Computed values

r2SCAN+rVV10 predicts that the removal of one surface atom as SiF(g) on initially bare Si0.5Ge0.5(100), with buckled dimers (p(2×2)), after adsorbing 0.8 HF per nm² (A = 1.23 nm² per surface cell) (remark: not checked against measurements; an upper bound; one random arrangement of the alloy) has a removal energy of the most easily removed site found, with surface species providing any ligands of 5.60 eV.